Zr3P in P42/n, (120) surface; r²SCAN; specific surface energy: 1.87 J m⁻²
Sn$_{3}$Zn$_{4}$CdHg$_{3}$PbO$_{16}$ in P1, no. 1, (001)-oriented surface; r²SCAN (remark: may be polar); specific surface energy: 1.01 J m⁻²
SnInPd$_{4}$ in Pmc2$_{1}$, no. 26, (130)-oriented surface; r²SCAN; specific surface energy: 1.20 J m⁻²
W$_{9}$Nb in P4/mmm, no. 123, (105)-oriented surface; r²SCAN; specific surface energy: 3.44 J m⁻²
CoTaSi in Pnma, no. 62, (013)-oriented surface, no spin; PBEsol; specific surface energy: 3.04 J m⁻²
Be$_{2}$OsRe$_{3}$Zr$_{3}$ in P4$_{3}$22, no. 95, (102)-oriented surface; r²SCAN; specific surface energy: 2.75 J m⁻²
Hf$_{3}$P in I$\bar{4}$, no. 82, (141)-oriented surface; r²SCAN; specific surface energy: 2.04 J m⁻²
Ga$_{2}$Ta$_{5}$N in I4/mmm, no. 139, (112)-oriented surface; r²SCAN; specific surface energy: 2.04 J m⁻²
CsBaZnBO$_{4}$H$_{4}$F$_{4}$ in I$\bar{4}$, no. 82, (310)-oriented surface; r²SCAN (remark: perhaps lowered by a distortion); specific surface energy: 0.34 J m⁻²
CoHf$_{6}$GeSb in P$\bar{6}$, no. 174, (12$\bar{3}$0)-oriented surface, no spin; r²SCAN; specific surface energy: 1.88 J m⁻²
μ-Ni$_{7}$Ta$_{6}$, (0001)-oriented surface; r²SCAN; specific surface energy: 2.44 J m⁻²
PbGeO$_{4}$ in Pbcn, no. 60, (100)-oriented surface; r²SCAN (remark: may be polar); specific surface energy: 1.39 J m⁻²
Ti$_{3}$P in I$\bar{4}$, no. 82, (001)-oriented surface; r²SCAN; specific surface energy: 2.23 J m⁻²
MnFeB2 in I41md, (001) surface; r²SCAN; specific surface energy: 2.53 J m⁻²
Tl2Hg4Zn3Sn3O16 in P2, (101) surface; r²SCAN; specific surface energy: 1.01 J m⁻²
Be$_{3}$Ir$_{4}$Si in I4/mmm, no. 139, (100)-oriented surface; r²SCAN; specific surface energy: 2.68 J m⁻²
Nb$_{2}$LuRb$_{2}$CsO$_{8}$ in P$\bar{3}$m1, no. 164, (0001)-oriented surface; r²SCAN (remark: may be polar); specific surface energy: 0.74 J m⁻²
Be$_{2}$RuNi$_{2}$Zr in Cmmm, no. 65, (041)-oriented surface, no spin; r²SCAN; specific surface energy: 2.56 J m⁻²
Tl$_{2}$Sc$_{6}$O in Fm$\bar{3}$m, no. 225, (110)-oriented surface; r²SCAN; specific surface energy: 1.29 J m⁻²
Hf6Al2O in Fm-3m, (111) surface; r²SCAN; specific surface energy: 1.64 J m⁻²
BaCuAlSi2S7 in P31, (01-13) surface; r²SCAN (remark: may be polar); specific surface energy: 0.46 J m⁻²
Pd$_{11}$MgP$_{2}$ in P4/mmm, no. 123, (102)-oriented surface; r²SCAN; specific surface energy: 1.54 J m⁻²
CuInTiTe3 in P21/m, (10-1) surface; r²SCAN; specific surface energy: 0.26 J m⁻²
W$_{4}$Ta in C2/m, no. 12, (001)-oriented surface; r²SCAN; specific surface energy: 3.63 J m⁻²
NiTaB in P$\bar{6}$2m, no. 189, (11$\bar{2}$1)-oriented surface, no spin; r²SCAN; specific surface energy: 2.98 J m⁻²
cementite-type Pd$_{3}$P, (010)-oriented surface; r²SCAN; specific surface energy: 1.33 J m⁻²
Ta3W2SiB2 in I4cm, (114) surface; r²SCAN; specific surface energy: 3.21 J m⁻²
Be$_{3}$Ru$_{4}$Si in P4/mmm, no. 123, (210)-oriented surface; r²SCAN; specific surface energy: 2.57 J m⁻²
NbMgCsO$_{4}$ in F$\bar{4}$3m, no. 216, (111)-oriented surface; r²SCAN; specific surface energy: 0.49 J m⁻²
Cr$_{7}$Zn$_{2}$Se$_{3}$S$_{6}$ in P$\bar{3}$1m, no. 162, (11$\bar{2}$4)-oriented surface; r²SCAN; specific surface energy: 0.69 J m⁻²
Ta$_{4}$Hf$_{2}$N$_{3}$ in P4$_{2}$/mnm, no. 136, (201)-oriented surface; r²SCAN; specific surface energy: 2.62 J m⁻²
Ir$_{5}$TiSi in P4/mmm, no. 123, (111)-oriented surface; r²SCAN; specific surface energy: 2.57 J m⁻²